{"formula": "NiC2N2SeS", "sg": "Cm", "case": "+1.5% uniaxial strain along [010]", "xc": "HSE06", "magnetic moment [Bohr magnetons per atom]": 0.29}
{"formula": "2H-YCuO2", "sg": "P63/mmc", "case": "+1.6% uniaxial strain along [0001]", "xc": "PBEsol", "εs": 11.1}
{"formula": "Ca2MgS3", "sg": "P-3m1", "xc": "r²SCAN", "unit cell dimension a [Å]": 3.913, "c-axis lattice parameter [Å]": 9.589, "calculated density [g/cm³]": 2.621, "mean nearest-neighbour (NN) spacing [Å]": 2.744}
{"formula": "Sr2CdPbS4", "sg": "P2/m", "xc": "r²SCAN", "hole effective mass (harmonic mean over directions) [mₑ]": 0.584}
{"formula": "Ag2ZnSnS3Se", "sg": "P1", "xc": "PBEsol", "remark": "without LO-TO splitting", "highest phonon wavenumber at q = 0 (without LO–TO splitting) [cm^-1]": 327}
{"formula": "CsCuS", "sg": "Cmcm", "xc": "r²SCAN", "εs": 7.2}
{"formula": "ordered In0.5Al0.5P", "sg": "R3m", "xc": "PET-OMat-S+D3(BJ) (machine-learned potential)", "average volume per atom [Å³/atom]": 22.8}
{"formula": "TiZnAl2", "sg": "I4/mmm", "xc": "PBEsol", "C13 [GPa]": 58.68, "C33 [GPa]": 198.9, "C44 [GPa]": 74.15, "polarization-averaged intraband plasma energy [eV]": 4.831, "free-carrier plasma energy in the ab plane [eV]": 4.858, "ħω_p,c [eV]": 4.777}